DFT results

With r²SCAN, we obtain for the neutral N vacancy (site 4 of 8) in ordered In0.375Ga0.125Al0.5N (space group P3m1) (48-atom supercell, elemental reference states) a formation energy of 1.0 eV. With PET-OMAD-S (machine-learned potential), we obtain for the neutral Ta vacancy in Ti2TaSn (space group P42/mmc) (32-atom supercell, elemental reference states) a formation energy of 1.4 eV. With PET-OMat-S (machine-learned potential), we obtain for the neutral Al vacancy (next to 9 Al and 5 Co) in Co2Al3 (space group I4/mmm) (25-atom supercell, Al-rich conditions) a formation energy of 1.5 eV. With LDA, we obtain for the neutral Ga vacancy (site 1 of 3) in In2Ga3Al2Sb7 (space group Imm2) (28-atom supercell, elemental reference states) (remark: doubtful) a formation energy of 2.0 eV. With MACE-MPA-0 (machine-learned potential), we obtain for a neutral Mg-on-Cd antisite (site 2 of 2) in Mg3Cd2Zn3S8 (space group Pm) (32-atom cell, from the pure elements) a formation energy of -1.6 eV. With PBEsol, we obtain for a neutral B interstitial in YPd6Cu6 (space group C2/m) (26-atom cell, from the pure elements) a formation energy of 0.4 eV. With PBEsol, we obtain for neutral antisite Al on the In sublattice in ordered In0.5Al0.5N (space group P3m1) (36-atom supercell, elemental reference states) a formation energy of -3.2 eV. With SCAN+rVV10, we obtain for neutral antisite Pt on the Ga sublattice in Pt4GaSn (space group P4/mmm) (24-atom supercell, elemental reference states) (remark: doubtful: it includes the strain energy of another functional's geometry) a formation energy of 2.8 eV. With HSE06, we obtain for the neutral Mo self-interstitial in Mo2Ge3 (space group C2/m) (30-atom supercell, Mo-rich conditions) (remark: doubtful: it includes the strain energy of another functional's geometry) a formation energy of 0.3 eV. With r²SCAN, we obtain for the neutral In vacancy (next to 5 Pd and 3 Pt) in PtPd3In4 (space group R-3m) (32-atom supercell, elemental reference states) (remark: doubtful) a formation energy of 1.3 eV. With LDA, we obtain for the neutral In vacancy (site 1 of 4) in ordered In0.8Al0.2P0.8Sb0.2 (space group Cm) (30-atom supercell, elemental reference states) (remark: doubtful: it includes the strain energy of another functional's geometry) a formation energy of 4.2 eV. With r²SCAN, we obtain for neutral antisite In on the Cu sublattice in CuInTe2 (space group R3m) (28-atom supercell, elemental reference states) a formation energy of 0.9 eV. With PBEsol, we obtain for the neutral Y vacancy in BaYCu2Ge2 (space group P-3m1) (24-atom supercell, elemental reference states) a formation energy of 3.8 eV. With HSE06, we obtain for the neutral Pt vacancy (site 1 of 3) in Yb3Pt4 (space group R-3) (28-atom supercell, Yb-rich conditions) (remark: doubtful: it includes the strain energy of another functional's geometry) a formation energy of -0.5 eV. Calculations on a neutral Ir vacancy in Sr2Ir2O7 (space group Fd-3m) (44-atom cell, from the pure elements) with PET-OMat-S (machine-learned potential) yield a formation energy of 4.8 eV. Calculations on the neutral Al vacancy in Ti2Co3Al (space group P4/mmm) (24-atom supercell, elemental reference states) with r²SCAN yield a formation energy of 3.7 eV.